* AgCd (P4/mmm): DFT (r2SCAN) (remark: doubtful: the cell and its end members may not have kept one structure) energy of mixing from Cd and Ag in the Fm-3m structure -76.23 meV/atom
* Ag$_{3}$Cd (Pm$\bar{3}$m): PET-OMat-S (machine-learned potential) energy of mixing from Cd and Ag in the Fm-3m structure -60.29 meV/atom